According to PBEsol on rescaled r²SCAN geometries, a single B atom inserted into amorphous Ru50Ta50 (in one cell, at the most stable site, with nearby atoms Ru 2.08, Ru 2.14, Ru 2.18, Ta 2.31, Ru 2.50, Ta 2.59, Ta 2.61, Ta 2.67 Å away, without zero-point energy) (remark: not checked against measurements; a learned potential made the glass) has an E_sol per atom at the most stable site, α-rhombohedral B reference of -1.36 eV.
According to LC-ωPBE-D3(BJ)/SMD//B3LYP-D4, H3PO4 attack on a SiF3-OSi(OH)3 cluster representing SiO2 with Si–O bond rupture in aqueous medium (6 additional explicit H₂O, etchant at 1 mol L⁻¹, associative reaction path) (remark: this method missed its lab check) has a TS4 free energy referenced to the infinitely separated reactants (Si–O bond rupture and H transfer, 25 °C) of 39.5 kJ/mol and a G(product complex) − G(separated reactants) at 25 °C of 18.2 kJ/mol.
According to collision-limit rate theory on r²SCAN-D4//ωB97X-D3(BJ), ScBr3 + CH3CH2OH → Sc(CH3CH2O)Br2 + HBr (gas-phase protonolysis) (remark: the same calculation in ωB97M-V missed its lab check on rates; no saddle was found, and the real rate may be far lower; the pair may be trapped as a complex) has a log10 of an upper bound on the high-pressure-limit rate coefficient in cm³ molecule⁻¹ s⁻¹ at 100 °C of -10.9, a log10 of an upper bound on the high-pressure-limit rate coefficient in cm³ molecule⁻¹ s⁻¹ at 200 °C of -10.7, a log10 of an upper bound on the high-pressure-limit rate coefficient in cm³ molecule⁻¹ s⁻¹ at 300 °C of -10.6 and a log10 of an upper bound on the high-pressure-limit rate coefficient in cm³ molecule⁻¹ s⁻¹ at 400 °C of -10.4.
At the optB88-vdW//rev-vdW-DF2 level, atomic H on Si-terminated CoSi2(111) with 6.1 Si per nm² preadsorbed (slab cell with a surface area of 1.49 nm²) (remark: the same calculation in rev-vdW-DF2 missed its lab check on clean surfaces; the surface itself rearranges) shows a ΔE_form, H2(g) reference of -0.55 eV.
At the r²SCAN level, a single interstitial Ga atom in a-Ta2O5 (averaged over cells with only the lowest-energy site of each counted) (remark: not checked against measurements; a learned potential made the glass; a charge between them is left out, as it didn't stay on the guest) shows a (+3/+1) CTL above the VBM of 2.83 eV.
According to r²SCAN, NiSi2 (space group Fm-3m, no. 225) (fluorite lattice, pulled along [100], free to deform laterally and in shear) has a transverse strain perpendicular to the loading direction and to [010] at 15% tensile strain of -4.7 %, a transverse strain perpendicular to the loading direction and to [010] at 17.5% tensile strain of -5.3 %, a transverse strain perpendicular to the loading direction and to [010] at 20% tensile strain of -5.9 %, a transverse strain perpendicular to the loading direction and to [010] at 22.5% tensile strain of -6.4 %, a transverse strain perpendicular to the loading direction and to [010] at 25% tensile strain of -6.9 % and a transverse strain perpendicular to the loading direction and to [010] at 27.5% tensile strain of -7.4 %.
At the r²SCAN+rVV10 level, Nb(Sb) in BiSbTe3 (space group P2/m, no. 10) (ordered alloy) (remark: the spin is unsure) shows a no. of unpaired e⁻ (charge +2) of 0.0, a no. of unpaired e⁻ (charge +1) of 1, a no. of unpaired e⁻ (charge 0) of 2, a no. of unpaired e⁻ (charge -1) of 3, a m_loc(Nb), q = +1, PAW-sphere projection of 0.89 μ_B and a m_loc(Nb), q = 0, PAW-sphere projection of 1.39 μ_B.
At the r²SCAN level, Co(In) in zinc blende InP (space group F-43m, no. 216) (most favourable atomic arrangement for each defect charge) shows a relaxation volume in charge state -1 with the Fermi level at the valence band maximum of -17.9 Å3, a defect relaxation volume in charge state -1 at E_F = E_CBM of -31.6 Å3, a sensitivity of the defect formation energy to biaxial tensile strain in the (001) plane, charge state -1, electron chemical potential at the VBM of 69 meV/% and a strain sensitivity of the charged-state formation energy at the VBM, q = -1, uniaxial tensile stress along [110], signed per unit tensile strain of 35 meV/%.
At the DLPNO-CCSD(T)/CBS//B3LYP-D4 plus ωB97M-V/SMD solvation level, the aqueous cleavage of the Si-N bond of Si(NH2)3-NH2 (a cluster model of silicon nitride) by acid hydrolysis with H3O⁺ (1 further explicit water, etchant at 1 mol/L, associative path) (remark: this method missed its lab check; the change with temperature is unreliable; with so few waters the barrier may be far off; ωB97M-V's Si-N barriers are far below those from measured etch rates) shows a decadic logarithm of the Eyring–Polanyi rate per bond in s⁻¹ at 80 °C with etchant at 1 mol dm⁻³ of 7.2 and a decadic logarithm of the Eyring–Polanyi rate per bond in s⁻¹ at 160 °C with etchant at 1 mol dm⁻³ of 8.0.
At the LAK ΔSCF on r²SCAN geometries level, the metal atom (of those within 4 Å) whose 1s level changes most at interstitial H (charge +1) in a-InZnO (In:Zn = 1:3) (remark: not checked against measurements; a learned potential made the glass; without the cell's charged background, about 0.2 eV higher per unit of positive charge; some sites include a lasting rearrangement of the glass) shows an In 3d ⟨ΔE_b⟩ over 6 In sites (zero at the mean In binding energy of the film without defects) of 0.19 eV, a minimum In 3d core-level binding-energy shift over 6 In sites (relative to the In mean in the defect-free film) of -0.23 eV, a highest indium 3d binding-energy shift among the 6 sites occupied by indium, with that element's mean in the defect-free film taken as zero of 0.43 eV, a mean In 3d binding energy of the 3 sites bound to 5 O minus that of all In atoms in the defect-free film of 0.19 eV, a mean In 3d binding energy of the 3 sites bound to 6 O minus that of all In atoms in the defect-free film of 0.20 eV and a Zn 2p ⟨ΔE_b⟩ over 25 Zn sites (zero at the mean Zn binding energy of the film without defects) of 0.24 eV.
At the PBEsol + Kubo-Greenwood level, amorphous Ru45Si30N25 (melt-quenched, atoms at rest) (remark: the same calculation in r2SCAN missed its lab check on glasses; the true value may be far higher, owing to localization; its elements have begun to separate, so it may depend on the cell's size; quenched so fast that a real film may be bonded otherwise; not fully relaxed; a learned potential made the glass) shows a residual (temperature-independent) part of the resistivity of 299 μΩ·cm.
According to r²SCAN, silicon diffusing by the vacancy mechanism in IrO2 (space group P42/mnm, no. 136) (substituting for Ir, as a complex with a vacant Ir site) (remark: this method missed its lab check) has an activation energy of diffusion at a fixed vacancy concentration of 4.32 eV.